Simulation summary

| Crystal | Space group | System | Theory | Remark | Result |
|---|---|---|---|---|---|
| hP12-WB2 | P63/mmc | O substituting for B (site 3 of 3), 12.5% O | r2SCAN+rVV10 | - | density of states within about 0.4 eV of the Fermi energy 0.318 states/eV per atom |
| silver tin diselenide | R-3m, No. 166 | neutral vacancy on the tin sublattice (V_Sn), cell size N_atoms = 28 | GGA-PBE | - | density of states within about 0.4 eV of the Fermi energy 0.369 states/eV per atom |
| Si2CGe | R3m | Al substituting for Si (next to 1 Ge and 3 Si), 1 in 14 | PBEsol+D3(BJ) | - | density of states within about 0.4 eV of the Fermi energy 0.163 states/eV per atom |
| Hf2GeSiTe2 | P-4m2 | - | GGA-PBE | - | density of states within about 0.4 eV of the Fermi energy 0.172 states/eV per atom |
| Li2Si (lithium silicide) | R-3m, No. 166 | - | GGA-PBEsol | - | density of states within about 0.4 eV of the Fermi energy 0.181 states/eV per atom |
| intermetallic Fe3CoPdNi | Amm2, No. 38 | platinum-on-palladium substitution (Pt_Pd), dopant: Pt, 25% | r²SCAN | doubtful: it relaxed to a cell whose proportions differ from the given one's by over 8% | density of states within about 0.4 eV of the Fermi energy 0.736 states/eV per atom; spin polarization near EF -68.40 %; total spin magnetic moment of the cell 47.68 Bohr magnetons; maximum local spin moment 3.169 Bohr magnetons |
| intermetallic CuInAl | Amm2, No. 38 | mercury-on-indium substitution (Hg_In) (next to 9 Al, 4 Cu and 2 In), dopant: Hg, 8.33% | optB88-vdW | - | density of states within about 0.4 eV of the Fermi energy 0.338 states/eV per atom |
| NiAl | R-3m | Zn substituting for Al, 1 in 16 | GGA-PBEsol | - | density of states within about 0.4 eV of the Fermi energy 0.500 states/eV per atom |
| Ti2CN | P4/mmm, No. 123 | neutral vacancy on the nitrogen sublattice (V_N), cell size N_atoms = 32 | r²SCAN | - | density of states within about 0.4 eV of the Fermi energy 0.292 states/eV per atom |
| Ta4CN | P-3m1 | Zr substituting for Ta (next to 3 C), 1 in 16 | GGA-PBEsol | - | density of states within about 0.4 eV of the Fermi energy 0.331 states/eV per atom |
| orthorhombic Sn2Ni3 | - | - | GGA-PBEsol | - | density of states within about 0.4 eV of the Fermi energy 0.553 states/eV per atom |
| nickel hydride | Fm-3m, No. 225 | neutral boron interstitial defect (B_i), cell size N_atoms = 32 | r2SCAN+rVV10 | - | density of states within about 0.4 eV of the Fermi energy 0.342 states/eV per atom |
| Pb4C3Ge | P-4m2, No. 115 | - | GGA-PBEsol | doubtful: the average over energy may be far from the value at the Fermi level itself, and can even change the other way | density of states within about 0.4 eV of the Fermi energy 0.227 states/eV per atom |
| fcc iridium | - | neutral carbon interstitial defect (C_i), cell size N_atoms = 27 | GGA-PBEsol | - | density of states within about 0.4 eV of the Fermi energy 0.904 states/eV per atom |
| covellite copper(II) sulfide | - | neutral vacancy on the sulfur sublattice (V_S) (5-fold site), cell size N_atoms = 36 | DFT-LDA | - | density of states within about 0.4 eV of the Fermi energy 0.366 states/eV per atom |
| PTaC2 | - | isolated sheet | RPBE | - | density of states within about 0.4 eV of the Fermi energy 0.301 states/eV per atom |